Within PBEsol ΔSCF on r2SCAN geometries, an O atom (bonded to 1 Ti at 1.96 Å and 2 Hf at 2.14 to 2.17 Å; 2.8 Å from the defect's centre; 1.9 Å into the monoclinic HfO2(010) from the electrode's outer plane) at an N vacancy (in the electrode's outer plane) in a stack of stack of HfO2 (monoclinic, (010) orientation) between TiN(001) electrodes with its oxygen content raised by 7.5 atoms/nm² (remark: atoms' shifts narrowly missed their lab check; one small model of the interface; includes a wider rearrangement of the stack; atoms move off their sites; the shift's zero is unsure by a few tenths of an eV) is found to have an O 1s CLS vs. the average BE 3–5.5 Å from the metal in defect-free m-HfO2(010) of -0.06 eV, an initial-state contribution to the O 1s core-level shift relative to the average line 3 to 5.5 Å from the metal in defect-free monoclinic HfO2(010) of 0.45 eV and a final-state binding-energy shift ΔE_final of O 1s w.r.t. the site average in pristine m-HfO2(010) at a distance of 3 to 5.5 Å from the metal of -0.51 eV.
An O atom (neighbours Zn at 2.05 Å (which has 4 O), In at 2.15 Å (6 O), In at 2.21 Å (5 O), In at 2.27 Å (6 O); 2.4 Å from the defect) at an O vacancy (charge +2; the missing O was bonded to 4 In; nearest metals In at 2.2 Å, In at 2.4 Å, In at 2.4 Å, In at 2.4 Å and Zn at 3.6 Å) in amorphous phase of In-Ga-Zn-O with 5:1:3 cation stoichiometry was studied in HSE06 ΔSCF on r2SCAN geometries (remark: not checked against measurements; a learned potential made the glass; without the cell's charged background, about 0.2 eV higher per unit of positive charge), where its O 1s core-level binding energy shift relative to the O average in the defect-free film equals 0.31 eV.
Within LAK ΔSCF on r2SCAN geometries, an O atom (neighbours In at 2.06 Å (which has 6 O), In at 2.07 Å (5 O), In at 2.18 Å (6 O)) in amorphous phase of In-Ga-Zn-O with 4:1:1 cation stoichiometry (undefected host, quenched structure no. 1) (remark: not checked against measurements; a learned potential made the glass) is found to have an O 1s core-level binding energy shift relative to the O average in the defect-free film of -0.11 eV.
Within HSE06 ΔSCF on r2SCAN geometries, an O atom (neighbours Zn at 1.92 Å (which has 4 O), In at 2.09 Å (4 O), In at 2.45 Å (6 O), In at 2.48 Å (5 O); 2.73 Å from the defect) at an O vacancy (charge +2; the missing O was bonded to 2 In and 1 Zn; nearest metals In at 2.2 Å, Zn at 2.3 Å, In at 2.4 Å, Ga at 3.2 Å and In at 3.5 Å) in low-density a-InGaZnO4 (ρ = 4.75 g/cm³) (remark: not checked against measurements; a learned potential made the glass; includes a lasting rearrangement of the glass; without the cell's charged background, about 0.2 eV higher per unit of positive charge) is found to have an O 1s core-level binding energy shift relative to the O average in the defect-free film of 0.05 eV.
Within r2SCAN ΔSCF on r2SCAN+rVV10 geometries, an O atom (in CH3O2S; bonded to S, and to Co of the surface) of reacted MeSO3H (split into CH3O2S (on Co) and OH (on Co)) on pristine Co(0001) (θ = 1.19 nm⁻²) (remark: not checked against measurements; other products may be lower) is found to have a core-level O 1s binding-energy shift (relative to O bonded to S in gaseous MeSO3H, after adding the adsorbate-free surface's work function) of -2.52 eV, an initial-state part of the O 1s shift (relative to O bonded to S in gaseous MeSO3H, after adding the adsorbate-free surface's work function) of 0.90 eV and a final-state (screening) part of the O 1s shift (relative to O bonded to S in gaseous MeSO3H, after adding the adsorbate-free surface's work function) of -3.42 eV.
Within r2SCAN ΔSCF on r2SCAN+rVV10 geometries, an O atom (in C9H24HfN3O3; bonded to H and O; donating an H bond to O) of the adsorbed product of the step O-Hf(NEtMe)3* + O3 → O-Hf(NEtMe)2(NMeCHMe-OOOH)* (earlier: Hf(NEtMe)4 binds at O-H and loses NEtMe as HNEtMe) on hydroxylated (-111) surface of monoclinic HfO2 with 2.3 terminal and 2.3 bridging OH groups per nm² (θ = 0.76 nm⁻²) (remark: not checked against measurements; the product may have lower forms; less sure, as electrons probably drifted into a level that the hole pulls down) is found to have an O 1s binding energy shift relative to O bonded to O in gas-phase O3 of -2.71 eV and a final-state relaxation contribution to the O 1s chemical shift referenced to O bonded to O in the free O3 molecule of -2.18 eV.
An O atom (in O2; bonded to O, and to Si of the surface) of reacted O2 (turned into CH3O2 (with CH3 from the slab, on Si)) on α-cristobalite SiO2(101) with 4.9 Si-CH3 per nm² (coverage 0.61 per nm²) was studied in PBEsol ΔSCF on r2SCAN+rVV10 geometries (remark: not checked against measurements; other products may be lower), where its XPS chemical shift of O 1s vs. O bonded to 2 H in H2O(g) equals -1.92 eV.
An O atom (of a hydroxyl; neighbours Ga at 2.06 Å (which has 5 O), Zn at 2.07 Å (4 O), In at 2.36 Å (5 O); H at 0.976 Å; 0.98 Å from the defect) at an O vacancy holding two H (charge +2; as one H on metal and a hydroxyl; the missing O was bonded to 1 In, 1 Ga and 1 Zn; nearest metals Ga at 2.1 Å, Zn at 2.5 Å, In at 2.7 Å, Zn at 3.3 Å and Ga at 3.5 Å) in amorphous phase of In-Ga-Zn-O with 1:3:6 cation stoichiometry was studied in r2SCAN ΔSCF (remark: a learned potential made the glass; without the cell's charged background, about 0.2 eV higher per unit of positive charge), where its O 1s core-level binding energy shift relative to the O average in the defect-free film equals 1.44 eV.
An O atom (neighbours Ga at 1.91 Å (which has 5 O), Ga at 1.91 Å (5 O), In at 2.08 Å (5 O); 2.5 Å from the defect) at interstitial H (charge -1; as H on metal; nearest metals Ga at 1.6 Å, In at 1.9 Å, Ga at 2.7 Å, Zn at 3.1 Å and Ga at 3.2 Å) in amorphous phase of In-Ga-Zn-O with 2:2:1 cation stoichiometry was studied in HSE06 ΔSCF on r2SCAN geometries (remark: not checked against measurements; a learned potential made the glass; usually not the lowest form at this charge; without the cell's charged background, about 0.2 eV higher per unit of positive charge), where its O 1s core-level binding energy shift relative to the O average in the defect-free film equals -0.65 eV.
Within PBEsol ΔSCF on r2SCAN geometries, O on N's site next to O on N's site in wurtzite AlN in P63mc (charge -2, atom: O with 3 Al at 1.74 to 1.87 Å, part of the defect) (remark: such values missed their lab check) is found to have an O 1s core-level shift with respect to O_N in the +1 charge state of -3.15 eV.
Within PBEsol ΔSCF on HSE06 geometries, an O atom (bonded to 3 Si at 1.81 to 1.85 Å; 4.5 Å from the defect's centre; 0.5 Å into the amorphous SiO2 from the interface) at an O vacancy (charge +1; spin moment 1 μB; 0.6 Å into the amorphous SiO2 from the interface) in a stack of heterostructure of SiO2 on 4H-SiC with (11-20) substrate orientation (remark: atoms' shifts narrowly missed their lab check; one small model of the interface; the mean of any spin-split line) is found to have an O 1s chemical shift from the average binding energy in the bulk-like region of the amorphous SiO2 in the absence of the defect of 1.46 eV.
Within HSE06 ΔSCF on r2SCAN+rVV10 geometries, an O atom (in C5H13O2Si; bonded to C and Si; one of 2 alike) of the adsorbed product of the step N-H* + Si(nPr)(OMe)3 → N-Si(nPr)(OMe)2* + MeOH on β-Si3N4(0001) with 6.0 NH2 and 6.0 NH per nm² (coverage 0.67 per nm²) (remark: not checked against measurements; the product may have lower forms) is found to have a core-level O 1s binding-energy shift (relative to O bonded to C and Si in gaseous Si(nPr)(OMe)3) of -1.48 eV.
An O atom (bonded to 4 Al at 1.92 to 1.98 Å; 3.5 Å into the amorphous Al2O3 from the interface) in a stack of a-Al2O3/(-201) β-Ga2O3 heterostructure was studied in r2SCAN ΔSCF on HSE06 geometries (remark: atoms' shifts narrowly missed their lab check; one small model of the interface; the glass has partly ordered; includes this model's interface dipole), where its O 1s core-level shift (CLS) referenced to the mean binding energy within the β-phase Ga2O3 equals -0.47 eV.
An O atom (bonded to 3 Al at 1.78 to 2.06 Å; 2.2 Å from the defect's centre; 5.4 Å into the amorphous Al2O3 from the interface) at interstitial H (charge +1; 4.2 Å into the amorphous Al2O3 from the interface) in a stack of a-Al2O3 on bixbyite-type In2O3(001) was studied in r2SCAN ΔSCF on HSE06 geometries (remark: atoms' shifts narrowly missed their lab check; one small model of the interface; includes a wider rearrangement of the stack; includes this model's interface dipole), where its core-level O 1s binding-energy shift (relative to the mean line inside the bixbyite In2O3 without the defect) equals 1.52 eV.
The aluminum–hydrogen complex (Al_Ti–H_i) in anatase (titanium dioxide) (charge 0, atom: O with 1 H at 0.98 Å, 1 Al at 1.96 Å and 2 Ti at 2.10 to 2.22 Å, 1.0 Å from the defect) was studied in r2SCAN ΔSCF (remark: such values missed their lab check), where its O 1s core-level shift relative to the perfect crystal equals 1.79 eV, its O 1s BE shift due to initial-state effects, relative to the perfect lattice equals 0.64 eV and its final-state term of the O 1s CLS (referenced to the defect-free bulk) equals 1.15 eV.
An O atom (bonded to 1 Si at 1.57 Å and 1 Zr at 2.01 Å with an angle of 125°; 0.2 Å into the amorphous Hf0.5Zr0.5O2 from the SiO2/Hf0.5Zr0.5O2 interface nearest the channel's upper face) in a stack of Hf0.5Zr0.5O2/SiO2 (IL)/Si(001) was studied in PBEsol ΔSCF on HSE06 geometries (remark: atoms' shifts narrowly missed their lab check; one small model of the interface; a final state kept from drawing electrons into an empty level; includes this model's interface dipole), where its O 1s photoelectron peak shift in binding energy, zeroed at the mean line within the amorphous SiO2 film on the channel's upper side equals -1.60 eV, its O 1s binding energy shift due to initial-state effects, relative to the line averaged over the interior of the amorphous SiO2 film on the channel's upper side equals -1.03 eV and its O 1s CLS, final-state part (ref. mean line inside a-SiO2 on top channel face) equals -0.57 eV.